We ran harmonic transition-state theory on r2SCAN+rVV10//rev-vdW-DF2 on the reaction Ir(EtCp)(cod)* + O* → Ir(cyclo[C(CHCH3)CHCHCHCH])(cod)* + OH* on Ir(111) precovered with 5.0 O per nm² (1.61 nm² cell, cod: 1,5-cyclooctadiene) (remark: the same calculation in rev-vdW-DF2 missed its lab check on clean surfaces' barriers; may be too fast, as any rise to the separated fragments isn't counted) and found that its 200 °C forward rate constant per site at unit coverages, log10(k/s⁻¹) is 2.2, its 300 °C forward rate constant per site at unit coverages, log10(k/s⁻¹) is 4.2 and its 400 °C forward rate constant per site at unit coverages, log10(k/s⁻¹) is 5.5.
We ran r2SCAN+rVV10 on the etch step (*Ge)2(*GeH)SiF + HF(g) → (*Ge)(*GeH)SiF2 + *GeH (HF breaking the Si-Ge back bond; Ge in place of three of the site's Si neighbours) on Si(100)-(2×1), with one H on each dimer atom (1.18 nm² cell) and found that its length of the newly formed Si-F bond in the product is 1.60 Å and its length of the newly formed Ge-H bond in the product is 1.54 Å.
When gaseous Cr(acac)3 (name: tris(acetylacetonato)chromium) is calculated with ωB97M-V//ωB97X-D3(BJ) (remark: not checked against measurements; a ground state's spin is unsure), the EA (adiabatic) is 0.41 eV and the anion VDE is 2.03 eV.
When gaseous In(OEt)3 is calculated with PBE0-D3(BJ), the In-O bond distance, center to ligand is 1.979 Å, the IAO atomic charge at the In center is 1.32 e and the Q$_{Bader}$ of the central In is 1.82 e.
We ran r2SCAN meta-GGA on an In atom (bonded to 6 O; 3.42 Å from the defect) at an O vacancy holding one H (charge +1; as H on metal; the missing O was bonded to 4 In; nearest metals In at 2.2 Å, In at 2.2 Å, In at 2.3 Å, In at 2.3 Å and In at 3.4 Å) in amorphous indium gallium zinc oxide with an atomic ratio of In:Ga:Zn = 10:1:1 (remark: such values missed their lab check, which had only other elements; a learned potential made the glass) and found that its nuclear quadrupole interaction constant C_Q(¹¹⁵In) is 134 MHz and its quadrupolar asymmetry parameter η$_{Q}$ is 0.45.
We ran ωB97M-V//ωB97X-D3(BJ) on the gas-phase dissociation TaO(NH2)2 → TaO(NH2) + NH2 (remark: not checked against measurements; spin-contaminated) and found that its BDE at 0 K is 4.61 eV.
We ran B2GP-PLYP-D3(BJ)//ωB97X-D3(BJ) on the gas-phase dissociation Sn(NMe2)2 → Sn(NMe2) + NMe2 (remark: not checked against measurements) and found that its BDE at 0 K is 2.57 eV.
We ran r2SCAN+rVV10 + transition-state theory with a kT/h prefactor on a Si dangling bond (backed by two Si and one O) near the interface of SiO2 on Si0.75Ge0.25(001) strained to Si (0.7 Å into the Si0.75Ge0.25 from interface 2, total charge 0, reaction: Si• + H2 → Si-H + H) (remark: one path at one site in one model; the released atom ends up bonded, not free; the same calculation in HSE06 missed its lab check) and found that its order of magnitude, log10(k/s⁻¹), of the forward rate with zero-point vibrational energy correction at 125 °C is 9.1, its order of magnitude, log10(k/s⁻¹), of the forward rate with zero-point vibrational energy correction at 400 °C is 10.9, its log10 k_−1 (k_−1 in s⁻¹, reverse step, ZPE-corrected) at 125 °C is 8.7 and its log10 k_−1 (k_−1 in s⁻¹, reverse step, ZPE-corrected) at 400 °C is 10.7.
When lanthanum-doped wurtzite GaN (41.7% of cation sites) (relaxed lattice parameters and positions (zero stress), one Ga$_{28}$La$_{20}$N$_{48}$ SQS, no configurational averaging) is calculated with GGA-PBEsol (remark: the same calculation in r2SCAN+rVV10 missed its lab check), the ε$_{∞}$ perpendicular to c is 7.79 and the high-frequency relative permittivity ε$_{∞}$ along c is 7.78.
We ran r2SCAN meta-GGA on an interstitial hydrogen atom in β-N$_{4}$Si$_{3}$ (charge state -1) (remark: such values missed their lab check) and found that its initial-state N 1s core-level binding energy shift relative to pristine bulk for an atom 2.1 Å from the defect center (3rd highest value among 3 inequivalent site types at that distance) is -1.17 eV, its mean initial-state N 1s binding energy shift from the pristine crystal for 2 atoms at 2.1 Å from the defect centre, 2nd highest in value of 3 inequivalent sets there is -0.89 eV, its initial-state ΔE$_{B}$(N 1s) w.r.t. perfect crystal (mean of 2 atoms at r = 2.1 Å from defect center, highest-valued of 3 site types at this r) is -0.72 eV, its initial-state N 1s core-level shift ΔE$_{B}$ with respect to the perfect crystal for the atom at 2.3 Å from the defect centre is -0.38 eV, its initial-state N 1s core-level shift ΔE$_{B}$ with respect to the perfect crystal for the atom at 3.3 Å from the defect centre is -0.42 eV and its N 1s core-electron binding energy shift ΔCEBE referenced to defect-free bulk (initial-state model, mean of 2 atoms at a distance of 3.4 Å from the defect centre) is -0.77 eV.
We ran HSE06-D3(BJ)//r2SCAN+rVV10 on the reaction GeH4(g) → GeH3* + H* (dissociative adsorption) at two bonded surface atoms (bare Ge and bare Ge) on otherwise H-saturated Ge(110) (1.36 nm² surface cell) (remark: r2SCAN+rVV10 missed its lab check on barriers) and found that its E$_{a}$ from the adsorbed state is 0.84 eV, its ΔE$_{TS}$ with reactants at infinite separation as reference is 0.40 eV, its activation energy of the reverse reaction is 2.29 eV and its overall reaction barrier, maximum energy rise from any state to a subsequent state is 0.84 eV.
When L12 In$_{3}$Y ((001) single crystal, transport along [100], fully diffuse surface scattering (p = 0)) is calculated with r2SCAN + a Boltzmann size-effect model (remark: not checked against measurements; its bulk resistivity comes from a calculation that missed its lab check), the electrical resistivity at T = 295 K for a square cross-section interconnect line with 5 nm width is 37.1 uOhm cm, the electrical resistivity at T = 295 K for a square cross-section interconnect line with 10 nm width is 25.2 uOhm cm and the electrical resistivity at T = 295 K for a square cross-section interconnect line with 20 nm width is 19.0 uOhm cm.